DFT results

LDA gives Hf3VC4 (space group I4/mmm) (on the lattice of Hf3TaC4) a DOS within ~0.2 eV of EF of 0.383 states/eV per atom. HISS predicts that Cr2O (space group P-3m1) (on the lattice of V2O) has a DOS within ~0.2 eV of EF of 0.249 states/eV per atom, a degree of spin polarisation around EF of 48.18 % and a max. atomic spin moment ms of 2.074 μ_B. AM05 predicts that Sc2AuCuGe2 (space group P3m1) has a DOS within ~0.2 eV of EF of 0.229 states/eV per atom. HSE06 gives Zn2GaAl2 (space group P-3m1) a DOS within ~0.2 eV of EF of 0.367 states/eV per atom.